Simulation summary

When hexagonal yttrium oxide sulfide(0001) (terminated by O over Y) is calculated with r²SCAN, the outward shift δz of outer O atoms with respect to mid-slab is 0.01 Å.